La3Te2S2 (space group C2/m) by r²SCAN+rVV10 → avg. Bader vol. (La) 23.3 Å3, avg. Bader vol. (Te) 50.0 Å3, avg. Bader vol. (S) 34.8 Å3
NaBa4Sb3O12 (space group Im-3m) by DFT-r2SCAN → avg. Bader vol. (Na) 7.1 Å3, avg. Bader vol. (Ba) 22.2 Å3, avg. Bader vol. (Sb) 9.0 Å3, avg. Bader vol. (O) 13.6 Å3
SrPdF6 (space group R-3) by DFT-r2SCAN → avg. Bader vol. (Sr) 16.4 Å3, avg. Bader vol. (Pd) 10.2 Å3, avg. Bader vol. (F) 12.4 Å3
La3MoN5 (space group I4/mcm) by DFT-r2SCAN → avg. Bader vol. (La) 18.9 Å3, avg. Bader vol. (Mo) 11.1 Å3, avg. Bader vol. (N) 14.7 Å3
C13H8N2O5 (space group P-1) by r²SCAN+rVV10 → avg. Bader vol. (C) 10.2 Å3, avg. Bader vol. (H) 5.7 Å3, avg. Bader vol. (O) 16.4 Å3, avg. Bader vol. (N) 6.9 Å3
SrPtGe2 (space group R-3m) by DFT-r2SCAN → avg. Bader vol. (Sr) 19.3 Å3, avg. Bader vol. (Pt) 25.2 Å3, avg. Bader vol. (Ge) 21.4 Å3
C6H8BaO10S2 (space group P-1) by r²SCAN+rVV10 → avg. Bader vol. (Ba) 24.0 Å3, avg. Bader vol. (H) 2.9 Å3, avg. Bader vol. (C) 9.5 Å3, avg. Bader vol. (O) 17.0 Å3, avg. Bader vol. (S) 5.1 Å3
Mn3Si (space group I4/mmm) by DFT-r2SCAN → avg. Bader vol. (Mn) 11.2 Å3, avg. Bader vol. (Si) 14.6 Å3
Zr6WRh5 (space group Immm) by DFT-r2SCAN → avg. Bader vol. (Zr) 13.6 Å3, avg. Bader vol. (W) 22.9 Å3, avg. Bader vol. (Rh) 21.8 Å3
AlSbO4 (space group Pnc2) by DFT-r2SCAN → avg. Bader vol. (Al) 3.3 Å3, avg. Bader vol. (Sb) 8.7 Å3, avg. Bader vol. (O) 12.1 Å3
Sc8As3PSe3 (space group R-3m) by DFT-r2SCAN → avg. Bader vol. (Sc) 13.4 Å3, avg. Bader vol. (As) 31.1 Å3, avg. Bader vol. (P) 27.4 Å3, avg. Bader vol. (Se) 30.4 Å3
Sr6InRu2O12 (space group C2/m) by DFT-r2SCAN → avg. Bader vol. (Sr) 16.9 Å3, avg. Bader vol. (In) 10.4 Å3, avg. Bader vol. (Ru) 9.8 Å3, avg. Bader vol. (O) 14.2 Å3
orthorhombic antiperovskite Sr3SiO by r²SCAN+rVV10 → avg. Bader vol. (Sr) 20.1 Å3, avg. Bader vol. (Si) 50.0 Å3, avg. Bader vol. (O) 16.3 Å3
Cs2OsF6 (space group P-3m1) by DFT-r2SCAN → avg. Bader vol. (Cs) 33.0 Å3, avg. Bader vol. (Os) 12.0 Å3, avg. Bader vol. (F) 15.2 Å3
Sr2Au5Ga4 (space group Fmmm) by DFT-r2SCAN → avg. Bader vol. (Sr) 20.2 Å3, avg. Bader vol. (Au) 26.2 Å3, avg. Bader vol. (Ga) 17.1 Å3
Y3Zn2Ga (space group P4/mmm) by DFT-r2SCAN → avg. Bader vol. (Y) 17.5 Å3, avg. Bader vol. (Zn) 27.2 Å3, avg. Bader vol. (Ga) 29.3 Å3